According to r2SCAN+U, CsCe12O24 (P2/m) has an atomic volume of 15.3 Å³ per atom.
At the r2SCAN+rVV10 level, Y2Mn3Te3O18 (R32) shows an atomic volume of 12.3 Å³ per atom.
At the r²SCAN level, RbV18S4 (P4/mmm) shows an atomic volume of 15.5 Å³ per atom.
According to r2SCAN+rVV10, needle-like SrHfSe3 (Pnma) has an atomic volume of 25.5 Å³ per atom.
According to HSE06+D3, AgCd2AlTe4 (I-4) has an atomic volume of 31.3 Å³ per atom.
At the r2SCAN+rVV10 level, OsSiS (P21/c) shows an atomic volume of 15.2 Å³ per atom.
At the r²SCAN level, Mo6Os (C2/m) shows an atomic volume of 15.4 Å³ per atom.
According to HSE06, GaSnSbO6 (P42nm) has an atomic volume of 11.1 Å³ per atom.